First-principles data

| Compound | Case | Theory | Remark | Result |
|---|---|---|---|---|
| reaction Ru(CO)5* → Ru(CO)4* + CO* on Al-terminated RuAl(100) precovered with 3.1 CH3CH(CH2)CH3 per nm² | slab cell with a surface area of 1.61 nm² | harmonic transition-state theory on rev-vdW-DF2 | this method missed its lab check on clean surfaces' barriers; may be too fast, as any rise to the separated fragments isn't counted | log10 of the forward rate constant in s⁻¹ (200 °C) 4.1; log10 of the forward rate constant in s⁻¹ (300 °C) 5.8; log10 of the forward rate constant in s⁻¹ (400 °C) 6.9; log10 of the reaction probability per collision from the gas (300 °C, if the layer doesn't block it) -0.2 |
| reaction Ni(tmeda)Cl2* → Ni(CH3N(CH3)CH2CHN(CH3)CH3)Cl2* + H* on Al/Ni-terminated NiAl(110) precovered with 5.5 C2H5 per nm² | 1.64 nm² cell, tmeda: tetramethylethylenediamine | harmonic transition-state theory on RPBE//rev-vdW-DF2 | the layer has a lower arrangement that the search missed; the layer rearranges into a higher form than its reference, and a lower one may exist; the search may have missed a lower arrangement of the layer; the barrier may be too low, as DFT didn't follow the whole path; only an estimate, as no saddle converged; may be too fast, as any rise to the separated fragments isn't counted; may be bound too weakly, as this method favours another spin; the reactant is unbound in this method, so this means little | log10 of the forward rate constant in s⁻¹ (200 °C) -11.5; log10 of the forward rate constant in s⁻¹ (300 °C) -6.9; log10 of the forward rate constant in s⁻¹ (400 °C) -3.7 |
| dissociation of Ni(CH3NC(CH3)NCH2)* into Ni* and CH3NC(CH3)NCH2* on Al-terminated Ni2Al3(10-11) | - | harmonic transition-state theory on r2SCAN+rVV10//rev-vdW-DF2 | the same calculation in rev-vdW-DF2 missed its lab check on barriers; the saddle has no imaginary mode on a rigid slab | log10 of the forward rate constant in s⁻¹ (200 °C) 4.2; log10 of the forward rate constant in s⁻¹ (300 °C) 5.6; log10 of the forward rate constant in s⁻¹ (400 °C) 6.6 |
| I-transfer step SiIN(C(CH3)(NCH(CH3)2))(CH(CH3)2)* → SiN(C(CH3)(NCH(CH3)2))(CH(CH3)2)* + I* on the Ni/Si-terminated NiSi(010) surface (axes b < a < c) | - | harmonic transition-state theory on rev-vdW-DF2 | this method missed its lab check on barriers | log10 of the forward rate constant in s⁻¹ (200 °C) 11.7; log10 of the forward rate constant in s⁻¹ (300 °C) 11.9; log10 of the forward rate constant in s⁻¹ (400 °C) 12.1 |
| H abstraction step Rh(N,N′-dimethylacetamidinate)(CO)2* → Rh(CH3NC(CH3)NCH2)(CO)2* + H* on rhodium(111) at a CH3 precoverage of 6.4 nm⁻² | 1.57 nm² cell, Me-amd: N,N'-dimethylacetamidinate | harmonic transition-state theory on RPBE//rev-vdW-DF2 | may be too fast, as any rise to the separated fragments isn't counted | log10 of the forward rate constant in s⁻¹ (200 °C) -0.5; log10 of the forward rate constant in s⁻¹ (300 °C) 1.8; log10 of the forward rate constant in s⁻¹ (400 °C) 3.5 |
| dissociation of SiI2OH* into SiIOH* and I* on Si-terminated hexagonal MoSi2(10-11) | - | harmonic transition-state theory on optB88-vdW//rev-vdW-DF2 | the same calculation in rev-vdW-DF2 missed its lab check on barriers; the barrier may be too low, as DFT didn't follow the whole path | log10 of the forward rate constant in s⁻¹ (200 °C) 11.6; log10 of the forward rate constant in s⁻¹ (300 °C) 11.8; log10 of the forward rate constant in s⁻¹ (400 °C) 12.0 |
| the reaction HfHCp(NH)* → HfH(Cp)* + NH* on Hf/N-terminated HfN(100) | - | harmonic transition-state theory on r2SCAN+rVV10//rev-vdW-DF2 | the same calculation in rev-vdW-DF2 missed its lab check on barriers | log10 of the forward rate constant in s⁻¹ (200 °C) -12.0; log10 of the forward rate constant in s⁻¹ (300 °C) -7.6; log10 of the forward rate constant in s⁻¹ (400 °C) -4.6; log10 of the backward rate constant in s⁻¹ (300 °C, per site at unit coverages) 8.3 |
| HCHO* → CH2* + O* on EtCp-precovered Ir(111) (1.9 EtCp/nm²) | slab cell with a surface area of 1.61 nm² | harmonic transition-state theory on r2SCAN+rVV10//rev-vdW-DF2 | the same calculation in rev-vdW-DF2 missed its lab check on clean surfaces' barriers | log10 of the forward rate constant in s⁻¹ (200 °C) 3.1; log10 of the forward rate constant in s⁻¹ (300 °C) 4.9; log10 of the forward rate constant in s⁻¹ (400 °C) 6.1 |
| CH3OH* → CH2OH* + H* on Ru(0001) with 1.9 chd per nm² | 1.59 nm² cell, chd: 1,3-cyclohexadiene | harmonic transition-state theory on r2SCAN+rVV10//rev-vdW-DF2 | the same calculation in rev-vdW-DF2 missed its lab check on clean surfaces' barriers | log10 of the forward rate constant in s⁻¹ (200 °C) 4.2; log10 of the forward rate constant in s⁻¹ (300 °C) 5.6; log10 of the forward rate constant in s⁻¹ (400 °C) 6.5; log10 of the backward rate constant in s⁻¹ (300 °C, per site at unit coverages) 2.5 |
| reaction MoO2(acac)2* → MoO2(CH3C(O)CC(CH3)O)(acac)* + H* on Mo(110) precovered with 9.1 NH per nm² | 1.75 nm² cell, acac: acetylacetonate | harmonic transition-state theory on rev-vdW-DF2 | this method missed its lab check on clean surfaces' barriers; the layer rearranges into a higher form than its reference, and a lower one may exist; the layer has a lower arrangement that the search missed; may be too fast, as any rise to the separated fragments isn't counted | log10 of the forward rate constant in s⁻¹ (200 °C) 6.0; log10 of the forward rate constant in s⁻¹ (300 °C) 7.3; log10 of the forward rate constant in s⁻¹ (400 °C) 8.2 |
| surface reaction Ta(CH3)2(NH2)Cl2(ads) + H(ads) → Ta(CH3)(NH2)Cl2(ads) + CH4(ads) on N-terminated ε-TaN(10-11) | - | harmonic transition-state theory on optB88-vdW//rev-vdW-DF2 | the same calculation in rev-vdW-DF2 missed its lab check on barriers; a bond is so stretched that an adsorbate may be little more than its pieces; the barrier may be far too high, as the path may not begin at the reactant's lowest pose | log10 of the forward rate constant in s⁻¹ (200 °C, per site at unit coverages) -3.4; log10 of the forward rate constant in s⁻¹ (300 °C, per site at unit coverages) -0.4; log10 of the forward rate constant in s⁻¹ (400 °C, per site at unit coverages) 1.7 |
| dissociation of adsorbed Al(C2H5)3 into adsorbed Al(C2H5)2 and C2H5 on the Al/Sc-terminated Al3Sc(111) surface bearing 6.9 Br atoms per nm² | slab cell with a surface area of 1.16 nm² | harmonic transition-state theory on r2SCAN+rVV10//rev-vdW-DF2 | the same calculation in rev-vdW-DF2 missed its lab check on clean surfaces' barriers; may be too fast, as any rise to the separated fragments isn't counted | log10 of the forward rate constant in s⁻¹ (200 °C) 2.0; log10 of the forward rate constant in s⁻¹ (300 °C) 3.8; log10 of the forward rate constant in s⁻¹ (400 °C) 5.1; log10 of the reaction probability per collision from the gas (300 °C, if the layer doesn't block it) -8.8 |